First-principles data

* amorphous SiO₂ with 4.1 OH/nm², reaction O-H* + InMe3 → O-InMe2* + CH4 (InMe3 = trimethylindium), 1.45 nm² cell, gas at 10 Pa: transition-state theory on ωB97M-V//r²SCAN+rVV10 (remark: not checked against measurements; one patch of a glass that a learned potential made; the slab has a lower form) −k_B d ln k_des/d(1/T) of the gaseous product at 250 °C 0.07 eV, log10 k in s⁻¹ for the product desorption step at 250 °C 12.5
* amorphous In-Ga-Zn oxide (In:Ga:Zn = 1:3:6), Ga atom (bonded to 4 O; 3.34 Å from the defect) at interstitial H (charge -1; as H on metal; nearest metals Ga at 1.6 Å, Ga at 2.3 Å, Zn at 2.6 Å, Zn at 3.1 Å and Zn at 3.3 Å): HSE06 on r²SCAN geometries (remark: such values missed their lab check; a learned potential made the glass; usually not the lowest form at this charge) gallium-71 quadrupolar coupling C_Q 24.0 MHz
* the gas-phase reaction TeHCl → TeCl + H: PBE0-D3(BJ) (remark: spin-orbit coupling is treated only roughly) BDE_298 247.0 kJ/mol, reaction entropy ΔS_r (298 K, 1 bar) 95 J/(mol K)
* InAl7N8 (Cm), B on Al's site, an ordered alloy, on the 4b site with 4 N neighbours at a mean 1.89 Å: DD-RSH-CAM (remark: a charge may not be stable) (4+/3+) charge transition level above the VBM 0.14 eV, (4+/3+) charge transition level below the CBM 5.08 eV
* GaN:Sc (41.7 cat%), layered hexagonal structure with the layers fixed flat, stress-free, one quasi-random Ga28Sc20N48 cell: DFT (PBEsol) (remark: not checked against measurements) energy referenced to the wurtzite polymorph 119.0 meV per formula unit
* Ba-substituted m-phase Hf₀.₅Zr₀.₅O₂ (P21/c) with a Ba cation fraction of 3.12% and a compensating O-vacancy fraction of 1.56%, stress-free, one quasi-random Zr16Hf15BaO63 cell: r²SCAN+rVV10 angle between the a and c axes of the monoclinic cell (β) 98.9 deg, cell volume divided by the number of cation sites 34.88 Å³
* the reaction Mo(CH2CHCH2)(CO)* → Mo(CH2CHCH2)* + CO* on Mo(321): rev-vdW-DF2 (remark: this method missed its lab check; the saddle has no imaginary mode on a rigid slab) activation energy from the adsorbed reactant 0.82 eV
* elementary step CCHCHCCHC(C)O* + * → CCHCHCCHCC* + O* on Rh(211): r²SCAN+rVV10//rev-vdW-DF2 (remark: the same calculation in rev-vdW-DF2 missed its lab check; the slab's lower magnetic state isn't used) activation energy from the adsorbed reactant 0.96 eV
* β-Si3N4 (P63/m), Y on Si's site, charge -2, spin 1/2, about Cs symmetry, nucleus: Y with 5 N at 2.11 to 2.75 Å, part of the defect and with the most spin: r²SCAN on HSE06 geometries (remark: this charge is never the stable one) atomic spin population (Voronoi partitioning) 0.229 electrons
* clean W(110), reaction HfCp2Me2 → Hf(C5H5)2Me* + Me* (HfCp2Me2 = bis(cyclopentadienyl)dimethylhafnium) at a full inhibitor layer of acetylacetone (enol) (bound by Hacac → C5H7O2* + ½ H2; 2.7 per nm²), less one molecule per cell,, 1.48 nm² cell, gas at 10 Pa: transition-state theory on rev-vdW-DF2//r²SCAN+rVV10 (remark: not checked against measurements; no saddle was found; the products lie above the transition state; with estimated vibrations) log10 of the forward rate per site in s⁻¹ at 250 °C, ignoring the reverse reaction 3.6
* HfSi2 (Cmcm), randomly placed Hf vacancies, 5.9 per 100 lattice sites, or 18% of the Hf sites: DFT (PBEsol) r.m.s. atomic displacement √⟨u²⟩ relative to the lattice sites 0.16 angstrom, largest principal strain against the perfect crystal at equal volume (in any cell, uncertain by up to 2 points) 1.4 %
* amorphous InGaZnO4 of low density (5.53 g/cm³), Ga atom (bonded to 4 O; 3.76 Å from the defect) at an O vacancy holding one H (charge -1; as H on metal; the missing O was bonded to 1 Ga and 2 Zn; nearest metals Ga at 1.8 Å, Zn at 2.1 Å, Zn at 2.6 Å, In at 2.9 Å and Ga at 3.1 Å): HSE06 on r²SCAN geometries (remark: such values missed their lab check; a learned potential made the glass; the structure isn't a minimum in HSE06; it may ionize in a larger cell; metals trap two of the electrons, and in HSE06 such forms are almost never as stable as charge +1; includes a lasting rearrangement of the glass) gallium-71 quadrupolar coupling C_Q -13.6 MHz